Simulation summary

[r2SCAN] Sc2GaAlAs4 in Amm2: ΔEf = -0.74 eV/atom
[SevenNet-0 (machine-learned potential)] FeCoNi6 in Cmcm: ΔEf = 0.00 eV/atom